When Sn5MgO6 in P4mm (under biaxial strain of -1.2% in the (001) plane) is calculated with revPBE+D3 (remark: doubtful: the gap is so narrow that the bands may be inverted), the hole mass (harmonic mean over directions) is 1.166 m_e.
We ran PBEsol on LiNbO2 in P63/mmc (+1% biaxial strain in the (11-20) plane) and found that its hole mass (harmonic mean over directions) is 0.649 m_e, its energy relative to the unstrained cell is 1.768 meV/atom and its mean in-plane stress, positive in tension is 3.477 GPa.
When BiNaTe2 in Fdd2 is calculated with PBE (remark: doubtful), the hole mass (harmonic mean over directions) is 0.352 m_e.
When a two-dimensional structure of BiSbSeTe2 is calculated with PBE, the hole mass (harmonic mean over directions) is 0.310 m_e.
We ran PBEsol on AlInSb2 in P-4m2 (under uniaxial strain of +1% in the [100] direction) and found that its hole mass (harmonic mean over directions) is 0.075 m_e, its energy relative to the unstrained cell is 0.641 meV/atom and its uniaxial stress, positive in tension is 0.649 GPa.
We ran PBE on Zn5SSe2Te2 in R3m (+1.2% uniaxial strain along [11-20]) (remark: doubtful: the differences between the cells may be largely numerical noise or rounding) and found that its hole mass (harmonic mean over directions) is 0.193 m_e.
When Zn3CdMg2O6 in P3m1 (under biaxial strain of +3% in the (0001) plane) is calculated with PBE, the hole mass (harmonic mean over directions) is 0.761 m_e, the energy relative to the unstrained cell is 11.49 meV/atom and the mean in-plane stress, positive in tension is 4.564 GPa.
When Al2SbAs in P-4m2 is calculated with r²SCAN+D3(BJ)-ATM, the hole mass (harmonic mean over directions) is 0.213 m_e.